Relaxed structures from a DFT study of the ligand transfer O* + COCl2 → O-COCl* + Cl*, which hands Cl to a top Ti atom (originally bonded to 5 O) on bare rutile TiO2(110)

They can include metastable forms and reference structures, such as a clean host or a free molecule. Learned potentials proposed many of the starting structures, and made any amorphous part.

A slab (CCl2H12O79Ti36), relaxed in r2SCAN+rVV10 with the first 54 atoms held:
130
Lattice="10.9719 0 0 3.3121 10.4601 0 0 0 27.5" pbc="T T F"
H 0.693 0.504 6
H 3.074 2.247 6
H 5.455 3.991 6
H 7.835 5.734 6
H 10.216 7.477 6
H 12.597 9.221 6
H 6.201 1.511 6.433
O 2.484 1.582 6.391
O 4.865 3.325 6.391
H 8.581 3.255 6.433
H 10.962 4.998 6.433
O 7.245 5.068 6.391
H 2.371 6.741 6.433
O 9.626 6.812 6.391
H 4.751 8.485 6.433
O 12.007 8.555 6.391
H 7.132 10.228 6.433
O 3.415 10.299 6.391
O 6.676 0.872 7.001
O 9.057 2.615 7.001
O 11.438 4.358 7.001
O 2.846 6.102 7.001
O 5.227 7.845 7.001
O 7.608 9.588 7.001
Ti 0 0 8.27
Ti 5.486 0 8.27
O 9.032 0.152 8.27
O 4.321 1.591 8.27
Ti 2.381 1.743 8.27
Ti 7.867 1.743 8.27
O 11.413 1.895 8.27
O 6.701 3.335 8.27
Ti 4.761 3.487 8.27
Ti 10.247 3.487 8.27
O 2.821 3.639 8.27
O 9.082 5.078 8.27
Ti 1.656 5.23 8.27
Ti 7.142 5.23 8.27
O 5.202 5.382 8.27
O 11.463 6.821 8.27
Ti 4.037 6.973 8.27
Ti 9.523 6.973 8.27
O 7.583 7.125 8.27
O 2.871 8.565 8.27
Ti 6.417 8.717 8.27
Ti 11.903 8.717 8.27
O 9.963 8.869 8.27
O 5.252 10.308 8.27
O 6.676 0.872 9.538
O 9.057 2.615 9.538
O 11.438 4.358 9.538
O 2.846 6.102 9.538
O 5.227 7.845 9.538
O 7.608 9.588 9.538
O 2.412 1.735 10.306
O 4.781 3.471 10.312
O 7.157 5.211 10.304
O 9.546 6.961 10.301
O 11.924 8.702 10.304
O 3.333 10.446 10.3
O 8.646 0.693 11.546
Ti 1.268 0.804 11.452
O 11.025 2.437 11.546
Ti 3.648 2.547 11.495
Ti 6.007 4.274 11.484
Ti 8.393 6.021 11.451
O 7.193 7.665 11.545
Ti 10.78 7.769 11.464
O 9.575 9.408 11.546
Ti 13.164 9.516 11.461
O 4.744 1.024 11.573
O 7.125 2.768 11.568
O 2.432 4.181 11.56
O 9.502 4.511 11.557
O 4.813 5.925 11.555
O 11.883 6.257 11.558
O 3.294 8.002 11.559
O 5.675 9.742 11.558
Ti 6.732 0.807 11.682
Ti 9.112 2.552 11.684
Ti 11.491 4.296 11.681
Ti 2.9 6.042 11.683
Ti 5.282 7.784 11.683
Ti 7.662 9.524 11.68
O 2.382 1.726 12.837
O 7.166 5.23 12.835
O 9.538 6.965 12.84
O 11.919 8.709 12.842
O 3.326 10.452 12.837
O 4.783 3.481 12.858
O 6.717 0.834 13.526
O 9.091 2.587 13.529
O 11.449 4.342 13.525
O 2.862 6.097 13.525
O 5.252 7.829 13.529
O 7.637 9.549 13.525
Ti 2.402 1.73 14.636
Ti 7.162 5.216 14.626
Ti 9.539 6.958 14.631
Ti 11.922 8.704 14.635
Ti 3.33 10.447 14.627
Ti 4.78 3.475 14.694
O 4.309 1.598 14.88
O 6.714 3.366 14.918
O 2.855 3.586 14.893
O 5.265 5.342 14.934
O 9.079 0.092 14.978
Ti 7.885 1.727 15.01
O 11.454 1.831 14.971
Ti 10.265 3.47 15.012
O 9.08 5.106 14.961
Ti 1.668 5.22 14.999
O 11.455 6.847 14.964
Ti 4.054 6.96 15.011
O 7.639 7.073 14.974
O 2.858 8.587 14.965
Ti 6.435 8.699 15.011
O 10.016 8.812 14.978
O 5.234 10.325 14.955
Ti 8.819 10.437 14.998
O 6.669 0.882 16.076
O 9.072 2.602 16.081
O 11.471 4.332 16.078
O 2.879 6.059 16.076
O 5.245 7.829 16.081
O 7.618 9.593 16.077
O 4.734 3.409 16.989
Cl 2.688 1.923 17.609
C 4.092 2.912 17.859
Cl 4.468 3.106 19.515

A slab (CCl2H12O79Ti36), relaxed in r2SCAN+rVV10 with the first 54 atoms held:
130
Lattice="10.9719 0 0 3.3121 10.4601 0 0 0 27.5" pbc="T T F"
H 0.693 0.504 6
H 3.074 2.247 6
H 5.455 3.991 6
H 7.835 5.734 6
H 10.216 7.477 6
H 12.597 9.221 6
H 6.201 1.511 6.433
O 2.484 1.582 6.391
O 4.865 3.325 6.391
H 8.581 3.255 6.433
H 10.962 4.998 6.433
O 7.245 5.068 6.391
H 2.371 6.741 6.433
O 9.626 6.812 6.391
H 4.751 8.485 6.433
O 12.007 8.555 6.391
H 7.132 10.228 6.433
O 3.415 10.299 6.391
O 6.676 0.872 7.001
O 9.057 2.615 7.001
O 11.438 4.358 7.001
O 2.846 6.102 7.001
O 5.227 7.845 7.001
O 7.608 9.588 7.001
Ti 0 0 8.27
Ti 5.486 0 8.27
O 9.032 0.152 8.27
O 4.321 1.591 8.27
Ti 2.381 1.743 8.27
Ti 7.867 1.743 8.27
O 11.413 1.895 8.27
O 6.701 3.335 8.27
Ti 4.761 3.487 8.27
Ti 10.247 3.487 8.27
O 2.821 3.639 8.27
O 9.082 5.078 8.27
Ti 1.656 5.23 8.27
Ti 7.142 5.23 8.27
O 5.202 5.382 8.27
O 11.463 6.821 8.27
Ti 4.037 6.973 8.27
Ti 9.523 6.973 8.27
O 7.583 7.125 8.27
O 2.871 8.565 8.27
Ti 6.417 8.717 8.27
Ti 11.903 8.717 8.27
O 9.963 8.869 8.27
O 5.252 10.308 8.27
O 6.676 0.872 9.538
O 9.057 2.615 9.538
O 11.438 4.358 9.538
O 2.846 6.102 9.538
O 5.227 7.845 9.538
O 7.608 9.588 9.538
O 2.395 1.725 10.304
O 4.784 3.476 10.301
O 7.163 5.217 10.304
O 9.543 6.961 10.3
O 11.934 8.71 10.306
O 3.332 10.445 10.312
Ti 1.247 0.786 11.486
Ti 3.632 2.533 11.45
O 2.431 4.179 11.545
Ti 6.019 4.281 11.464
O 4.813 5.923 11.547
Ti 8.404 6.028 11.461
O 7.195 7.668 11.547
Ti 10.792 7.776 11.452
O 9.574 9.412 11.546
Ti 13.172 9.519 11.494
O 8.642 0.696 11.56
O 4.74 1.026 11.557
O 11.022 2.439 11.555
O 7.121 2.771 11.558
O 9.504 4.516 11.558
O 11.885 6.256 11.557
O 3.294 7.999 11.573
O 5.675 9.742 11.568
Ti 6.729 0.809 11.681
Ti 9.111 2.553 11.683
Ti 11.492 4.296 11.683
Ti 2.902 6.036 11.68
Ti 5.284 7.78 11.683
Ti 7.664 9.524 11.684
O 2.404 1.745 12.834
O 4.776 3.48 12.84
O 7.157 5.224 12.842
O 9.536 6.966 12.837
O 11.904 8.702 12.836
O 3.333 10.457 12.858
O 6.687 0.856 13.525
O 9.073 2.611 13.526
O 11.461 4.343 13.529
O 2.874 6.062 13.525
O 5.268 7.807 13.527
O 7.641 9.561 13.529
Ti 2.401 1.73 14.626
Ti 4.777 3.472 14.631
Ti 7.161 5.219 14.635
Ti 9.541 6.962 14.627
Ti 11.926 8.705 14.635
Ti 3.329 10.452 14.694
O 9.065 0.099 14.894
O 11.475 1.857 14.934
O 2.86 8.572 14.878
O 5.264 10.34 14.917
O 4.318 1.621 14.96
Ti 7.879 1.737 15
O 6.693 3.363 14.965
Ti 10.265 3.476 15.01
O 2.878 3.588 14.974
O 9.068 5.101 14.966
Ti 1.674 5.215 15.011
O 5.253 5.327 14.977
O 11.443 6.839 14.955
Ti 4.059 6.952 14.998
O 7.629 7.067 14.978
Ti 6.437 8.703 15.011
O 10.005 8.806 14.971
Ti 8.818 10.445 15.011
O 6.709 0.848 16.078
O 9.09 2.574 16.076
O 11.456 4.344 16.08
O 2.857 6.109 16.077
O 5.22 7.857 16.077
O 7.623 9.577 16.08
O 3.292 10.37 16.987
Cl 12.226 8.877 17.612
C 13.649 9.84 17.856
Cl 14.086 9.954 19.504

A slab (CCl2H12O79Ti36), relaxed in r2SCAN+rVV10 with the first 54 atoms held:
130
Lattice="10.9719 0 0 3.3121 10.4601 0 0 0 27.5" pbc="T T F"
H 0.693 0.504 6
H 3.074 2.247 6
H 5.455 3.991 6
H 7.835 5.734 6
H 10.216 7.477 6
H 12.597 9.221 6
H 6.201 1.511 6.433
O 2.484 1.582 6.391
O 4.865 3.325 6.391
H 8.581 3.255 6.433
H 10.962 4.998 6.433
O 7.245 5.068 6.391
H 2.371 6.741 6.433
O 9.626 6.812 6.391
H 4.751 8.485 6.433
O 12.007 8.555 6.391
H 7.132 10.228 6.433
O 3.415 10.299 6.391
O 6.676 0.872 7.001
O 9.057 2.615 7.001
O 11.438 4.358 7.001
O 2.846 6.102 7.001
O 5.227 7.845 7.001
O 7.608 9.588 7.001
Ti 0 0 8.27
Ti 5.486 0 8.27
O 9.032 0.152 8.27
O 4.321 1.591 8.27
Ti 2.381 1.743 8.27
Ti 7.867 1.743 8.27
O 11.413 1.895 8.27
O 6.701 3.335 8.27
Ti 4.761 3.487 8.27
Ti 10.247 3.487 8.27
O 2.821 3.639 8.27
O 9.082 5.078 8.27
Ti 1.656 5.23 8.27
Ti 7.142 5.23 8.27
O 5.202 5.382 8.27
O 11.463 6.821 8.27
Ti 4.037 6.973 8.27
Ti 9.523 6.973 8.27
O 7.583 7.125 8.27
O 2.871 8.565 8.27
Ti 6.417 8.717 8.27
Ti 11.903 8.717 8.27
O 9.963 8.869 8.27
O 5.252 10.308 8.27
O 6.676 0.872 9.538
O 9.057 2.615 9.538
O 11.438 4.358 9.538
O 2.846 6.102 9.538
O 5.227 7.845 9.538
O 7.608 9.588 9.538
O 2.396 1.724 10.304
O 4.784 3.475 10.301
O 7.163 5.216 10.304
O 9.544 6.96 10.3
O 11.935 8.709 10.306
O 3.332 10.444 10.312
Ti 1.249 0.785 11.484
Ti 3.634 2.532 11.451
O 2.431 4.179 11.545
Ti 6.02 4.28 11.464
O 4.813 5.922 11.547
Ti 8.405 6.027 11.46
O 7.196 7.667 11.547
Ti 10.793 7.774 11.453
O 9.575 9.411 11.546
Ti 13.172 9.518 11.494
O 8.642 0.695 11.56
O 4.741 1.025 11.557
O 11.023 2.438 11.555
O 7.122 2.77 11.559
O 9.505 4.515 11.558
O 11.885 6.255 11.558
O 3.294 7.998 11.573
O 5.676 9.741 11.568
Ti 6.731 0.807 11.681
Ti 9.112 2.553 11.683
Ti 11.493 4.294 11.683
Ti 2.903 6.035 11.681
Ti 5.285 7.779 11.683
Ti 7.665 9.523 11.684
O 2.405 1.745 12.834
O 4.776 3.479 12.84
O 7.158 5.223 12.842
O 9.537 6.965 12.836
O 11.904 8.701 12.836
O 3.335 10.454 12.858
O 6.687 0.855 13.525
O 9.073 2.611 13.525
O 11.462 4.341 13.529
O 2.875 6.062 13.526
O 5.268 7.807 13.526
O 7.641 9.56 13.53
Ti 2.4 1.732 14.626
Ti 4.779 3.472 14.631
Ti 7.162 5.218 14.635
Ti 9.543 6.958 14.627
Ti 11.923 8.708 14.635
Ti 3.335 10.443 14.693
O 9.066 0.1 14.891
O 11.476 1.856 14.933
O 2.859 8.571 14.881
O 5.266 10.34 14.918
O 4.319 1.62 14.96
Ti 7.882 1.735 14.998
O 6.694 3.361 14.964
Ti 10.27 3.472 15.01
O 2.879 3.588 14.975
O 9.07 5.1 14.964
Ti 1.676 5.216 15.011
O 5.255 5.326 14.978
O 11.444 6.839 14.955
Ti 4.061 6.951 15
O 7.63 7.066 14.979
Ti 6.441 8.701 15.011
O 10.005 8.805 14.97
Ti 8.818 10.446 15.012
O 6.711 0.847 16.077
O 9.091 2.572 16.076
O 11.456 4.344 16.08
O 2.857 6.108 16.078
O 5.221 7.857 16.077
O 7.625 9.577 16.081
O 14.246 10.392 16.988
Cl 12.192 8.916 17.607
C 13.584 9.921 17.858
Cl 13.916 10.173 19.516

A slab (CCl2H12O79Ti36), relaxed in r2SCAN+rVV10 with the first 54 atoms held:
130
Lattice="10.9719 0 0 3.3121 10.4601 0 0 0 27.5" pbc="T T F"
H 0.693 0.504 6
H 3.074 2.247 6
H 5.455 3.991 6
H 7.835 5.734 6
H 10.216 7.477 6
H 12.597 9.221 6
H 6.201 1.511 6.433
O 2.484 1.582 6.391
O 4.865 3.325 6.391
H 8.581 3.255 6.433
H 10.962 4.998 6.433
O 7.245 5.068 6.391
H 2.371 6.741 6.433
O 9.626 6.812 6.391
H 4.751 8.485 6.433
O 12.007 8.555 6.391
H 7.132 10.228 6.433
O 3.415 10.299 6.391
O 6.676 0.872 7.001
O 9.057 2.615 7.001
O 11.438 4.358 7.001
O 2.846 6.102 7.001
O 5.227 7.845 7.001
O 7.608 9.588 7.001
Ti 0 0 8.27
Ti 5.486 0 8.27
O 9.032 0.152 8.27
O 4.321 1.591 8.27
Ti 2.381 1.743 8.27
Ti 7.867 1.743 8.27
O 11.413 1.895 8.27
O 6.701 3.335 8.27
Ti 4.761 3.487 8.27
Ti 10.247 3.487 8.27
O 2.821 3.639 8.27
O 9.082 5.078 8.27
Ti 1.656 5.23 8.27
Ti 7.142 5.23 8.27
O 5.202 5.382 8.27
O 11.463 6.821 8.27
Ti 4.037 6.973 8.27
Ti 9.523 6.973 8.27
O 7.583 7.125 8.27
O 2.871 8.565 8.27
Ti 6.417 8.717 8.27
Ti 11.903 8.717 8.27
O 9.963 8.869 8.27
O 5.252 10.308 8.27
O 6.676 0.872 9.538
O 9.057 2.615 9.538
O 11.438 4.358 9.538
O 2.846 6.102 9.538
O 5.227 7.845 9.538
O 7.608 9.588 9.538
O 2.4 1.705 10.319
O 4.777 3.456 10.29
O 7.173 5.21 10.292
O 9.547 6.952 10.294
O 11.946 8.698 10.288
O 3.358 10.453 10.311
Ti 5.986 4.257 11.417
Ti 10.808 7.788 11.44
O 8.645 0.698 11.535
Ti 3.562 2.497 11.537
O 2.431 4.192 11.519
O 4.81 5.923 11.512
Ti 2.916 6.035 11.538
Ti 8.397 6.026 11.466
O 7.198 7.668 11.52
O 9.567 9.405 11.507
Ti 7.674 9.527 11.537
Ti 13.215 9.578 11.456
O 4.758 1.005 11.572
O 11.018 2.442 11.559
O 7.125 2.754 11.566
O 9.51 4.508 11.568
O 11.894 6.252 11.559
O 3.299 7.98 11.569
O 5.69 9.722 11.586
Ti 1.284 0.845 11.653
Ti 6.726 0.817 11.692
Ti 9.111 2.552 11.678
Ti 11.488 4.306 11.693
Ti 5.275 7.808 11.681
O 4.792 3.503 12.819
O 7.154 5.228 12.829
O 9.533 6.969 12.835
O 11.865 8.736 12.807
O 2.407 1.764 12.852
O 3.317 10.431 12.863
O 6.737 0.808 13.541
O 9.083 2.58 13.539
O 11.469 4.332 13.537
O 2.887 6.016 13.495
O 5.293 7.762 13.537
O 7.693 9.523 13.501
Ti 4.795 3.449 14.605
Ti 7.16 5.214 14.619
Ti 9.55 6.946 14.627
Ti 11.921 8.713 14.59
O 2.837 8.475 14.718
O 5.321 10.306 14.745
Ti 3.933 6.825 14.768
Ti 6.593 8.789 14.769
Ti 3.401 10.377 14.764
O 4.38 1.621 14.861
O 11.442 1.789 14.944
O 6.708 3.357 14.938
O 2.901 3.608 14.92
O 11.446 6.822 14.927
Ti 5.57 0.001 15.021
O 9.103 0.056 14.998
Ti 7.922 1.715 15.018
Ti 10.261 3.434 15.006
O 9.075 5.097 14.952
Ti 12.601 5.177 15.016
O 5.265 5.358 14.975
O 7.605 7.074 14.982
O 10.005 8.794 14.982
Ti 2.421 1.747 15.076
O 2.866 6.11 16.024
O 7.601 9.587 16.021
O 6.715 0.864 16.1
O 9.086 2.591 16.091
O 11.458 4.304 16.088
O 5.078 8.045 16.22
O 3.733 9.759 16.775
C 4.481 8.817 17.048
Cl 2.501 1.672 17.292
Cl 4.767 8.476 18.718

A slab (CCl2H12O79Ti36), relaxed in r2SCAN+rVV10 with the first 54 atoms held:
130
Lattice="10.9719 0 0 3.3121 10.4601 0 0 0 27.5" pbc="T T F"
H 0.693 0.504 6
H 3.074 2.247 6
H 5.455 3.991 6
H 7.835 5.734 6
H 10.216 7.477 6
H 12.597 9.221 6
H 6.201 1.511 6.433
O 2.484 1.582 6.391
O 4.865 3.325 6.391
H 8.581 3.255 6.433
H 10.962 4.998 6.433
O 7.245 5.068 6.391
H 2.371 6.741 6.433
O 9.626 6.812 6.391
H 4.751 8.485 6.433
O 12.007 8.555 6.391
H 7.132 10.228 6.433
O 3.415 10.299 6.391
O 6.676 0.872 7.001
O 9.057 2.615 7.001
O 11.438 4.358 7.001
O 2.846 6.102 7.001
O 5.227 7.845 7.001
O 7.608 9.588 7.001
Ti 0 0 8.27
Ti 5.486 0 8.27
O 9.032 0.152 8.27
O 4.321 1.591 8.27
Ti 2.381 1.743 8.27
Ti 7.867 1.743 8.27
O 11.413 1.895 8.27
O 6.701 3.335 8.27
Ti 4.761 3.487 8.27
Ti 10.247 3.487 8.27
O 2.821 3.639 8.27
O 9.082 5.078 8.27
Ti 1.656 5.23 8.27
Ti 7.142 5.23 8.27
O 5.202 5.382 8.27
O 11.463 6.821 8.27
Ti 4.037 6.973 8.27
Ti 9.523 6.973 8.27
O 7.583 7.125 8.27
O 2.871 8.565 8.27
Ti 6.417 8.717 8.27
Ti 11.903 8.717 8.27
O 9.963 8.869 8.27
O 5.252 10.308 8.27
O 6.676 0.872 9.538
O 9.057 2.615 9.538
O 11.438 4.358 9.538
O 2.846 6.102 9.538
O 5.227 7.845 9.538
O 7.608 9.588 9.538
O 0.028 0.011 10.289
O 2.393 1.745 10.311
O 4.759 3.475 10.29
O 7.164 5.243 10.293
O 9.536 6.971 10.316
O 11.9 8.71 10.293
Ti 5.952 4.327 11.386
Ti 13.137 9.596 11.386
O 8.628 0.705 11.549
Ti 6.688 0.872 11.537
O 4.752 1.029 11.544
O 7.116 2.766 11.518
O 4.807 5.942 11.55
Ti 8.37 6.102 11.52
Ti 5.23 7.831 11.536
Ti 10.716 7.823 11.519
O 3.3 8.006 11.519
O 5.669 9.736 11.544
Ti 1.265 0.915 11.58
O 11.001 2.454 11.572
Ti 3.518 2.575 11.58
O 2.424 4.208 11.573
O 9.496 4.519 11.558
O 11.881 6.266 11.558
O 7.177 7.676 11.564
O 9.572 9.43 11.564
Ti 9.073 2.605 11.695
Ti 11.443 4.356 11.685
Ti 2.856 6.095 11.696
Ti 7.611 9.59 11.683
O 2.394 1.739 12.84
O 4.792 3.488 12.827
O 7.158 5.174 12.816
O 11.966 8.694 12.816
O 3.316 10.442 12.827
O 9.531 6.976 12.869
O 6.687 0.929 13.502
O 9.04 2.634 13.546
O 11.428 4.383 13.541
O 2.844 6.132 13.546
O 5.181 7.86 13.503
O 7.595 9.618 13.538
Ti 0.018 0.017 14.613
Ti 4.753 3.485 14.613
Ti 7.153 5.202 14.598
Ti 11.94 8.708 14.598
Ti 5.624 0.128 14.759
O 7.528 7.091 14.752
Ti 9.473 7.056 14.779
Ti 6.266 8.632 14.758
O 10.025 8.919 14.752
O 9.081 0.125 14.93
O 4.316 1.601 14.936
O 11.424 1.854 14.924
O 2.869 3.625 14.924
O 5.225 5.336 14.931
O 5.257 10.325 14.935
Ti 7.922 1.777 15.034
O 6.672 3.363 14.972
Ti 10.255 3.521 15.013
O 9.043 5.155 14.997
Ti 12.604 5.242 15.013
Ti 3.999 6.94 15.035
O 11.413 6.89 14.997
O 2.866 8.611 14.973
Ti 2.381 1.757 15.172
O 6.684 0.834 16.028
O 5.272 7.835 16.028
O 9.081 2.634 16.103
O 11.447 4.357 16.087
O 2.832 6.093 16.104
O 7.775 9.374 16.21
O 9.056 7.624 16.801
C 8.341 8.599 17.055
Cl 2.394 1.738 17.383
Cl 8.058 8.979 18.717

A slab (CCl2H12O79Ti36), relaxed in r2SCAN+rVV10 with the first 54 atoms held:
130
Lattice="10.9719 0 0 3.3121 10.4601 0 0 0 27.5" pbc="T T F"
H 0.693 0.504 6
H 3.074 2.247 6
H 5.455 3.991 6
H 7.835 5.734 6
H 10.216 7.477 6
H 12.597 9.221 6
H 6.201 1.511 6.433
O 2.484 1.582 6.391
O 4.865 3.325 6.391
H 8.581 3.255 6.433
H 10.962 4.998 6.433
O 7.245 5.068 6.391
H 2.371 6.741 6.433
O 9.626 6.812 6.391
H 4.751 8.485 6.433
O 12.007 8.555 6.391
H 7.132 10.228 6.433
O 3.415 10.299 6.391
O 6.676 0.872 7.001
O 9.057 2.615 7.001
O 11.438 4.358 7.001
O 2.846 6.102 7.001
O 5.227 7.845 7.001
O 7.608 9.588 7.001
Ti 0 0 8.27
Ti 5.486 0 8.27
O 9.032 0.152 8.27
O 4.321 1.591 8.27
Ti 2.381 1.743 8.27
Ti 7.867 1.743 8.27
O 11.413 1.895 8.27
O 6.701 3.335 8.27
Ti 4.761 3.487 8.27
Ti 10.247 3.487 8.27
O 2.821 3.639 8.27
O 9.082 5.078 8.27
Ti 1.656 5.23 8.27
Ti 7.142 5.23 8.27
O 5.202 5.382 8.27
O 11.463 6.821 8.27
Ti 4.037 6.973 8.27
Ti 9.523 6.973 8.27
O 7.583 7.125 8.27
O 2.871 8.565 8.27
Ti 6.417 8.717 8.27
Ti 11.903 8.717 8.27
O 9.963 8.869 8.27
O 5.252 10.308 8.27
O 6.676 0.872 9.538
O 9.057 2.615 9.538
O 11.438 4.358 9.538
O 2.846 6.102 9.538
O 5.227 7.845 9.538
O 7.608 9.588 9.538
O 2.427 1.728 10.319
O 4.77 3.455 10.312
O 7.162 5.198 10.289
O 9.551 6.958 10.295
O 11.928 8.694 10.292
O 3.352 10.449 10.29
Ti 8.376 6.008 11.441
Ti 13.195 9.542 11.417
O 8.645 0.698 11.513
Ti 1.322 0.859 11.536
O 11.012 2.443 11.519
Ti 9.113 2.538 11.538
Ti 5.941 4.256 11.456
O 4.808 5.925 11.537
O 7.199 7.675 11.509
Ti 10.783 7.776 11.466
O 9.571 9.408 11.52
Ti 7.661 9.517 11.537
O 4.757 1.006 11.587
O 7.139 2.76 11.57
O 2.429 4.19 11.56
O 9.504 4.504 11.558
O 11.885 6.25 11.568
O 3.305 7.994 11.566
O 5.687 9.723 11.572
Ti 6.707 0.829 11.682
Ti 3.583 2.534 11.654
Ti 11.486 4.306 11.693
Ti 2.903 6.046 11.679
Ti 5.277 7.794 11.693
O 7.148 5.284 12.807
O 9.536 6.974 12.835
O 11.913 8.716 12.829
O 14.272 10.448 12.819
O 2.366 1.737 12.852
O 4.799 3.486 12.864
O 6.746 0.793 13.538
O 9.137 2.56 13.496
O 11.463 4.33 13.538
O 2.882 6.076 13.539
O 5.279 7.778 13.541
O 7.654 9.498 13.501
Ti 7.152 5.222 14.59
Ti 9.552 6.951 14.627
Ti 11.925 8.707 14.619
Ti 3.349 10.428 14.605
O 4.313 1.536 14.746
O 6.808 3.351 14.718
Ti 8.05 1.808 14.768
Ti 4.825 3.39 14.765
Ti 8.686 10.325 14.768
O 11.429 1.821 14.92
O 2.925 3.59 14.945
O 9.098 5.105 14.927
O 2.859 8.576 14.939
O 5.217 10.271 14.861
O 9.047 0.095 14.975
Ti 10.317 3.507 15.017
Ti 1.712 5.212 15.007
O 5.283 5.295 14.997
O 11.458 6.844 14.952
Ti 4.058 6.924 15.019
O 7.652 7.074 14.982
Ti 6.402 8.648 15.021
O 10.017 8.842 14.982
Ti 2.378 1.716 15.076
O 9.055 2.609 16.024
O 7.622 9.604 16.021
O 11.494 4.333 16.088
O 2.872 6.078 16.092
O 5.234 7.816 16.1
O 6.542 1.085 16.22
O 5.314 2.885 16.775
C 5.986 1.888 17.049
Cl 2.424 1.616 17.292
Cl 6.227 1.514 18.718
